First-principles data

* ordered Hf1.75Zr0.25CN in Fmm2, neutral carbon vacancy (V_C) (site 1 of 2), 32-atom cell, from the pure elements: PET-MAD-S 1.6 (machine-learned potential) defect formation energy 2.33 eV
* ordered BiSbSe0.5Te2.5 in Cm, neutral bismuth vacancy (V_Bi) (site 2 of 2), 30-atom cell, from the pure elements: PET-OMat-S+D3(BJ) (machine-learned potential) defect formation energy 2.13 eV